Simulation summary

When the (11-20) surface of CoPtSi4 (R-3m) (5.8 Å film) is calculated with GGA-PBE, the mean nearest-neighbour (NN) spacing is 2.312 Å, the z_max − z_min of the slab's atomic positions is 4.015 Å and the shortest nearest-neighbor distance is 2.269 Å.